Simulation summary

Within DFT (r2SCAN), B₃N₂P (space group I4̄m2) (under an applied pressure of 20 GPa) is found to have a theoretical direct band gap of 1.844 eV.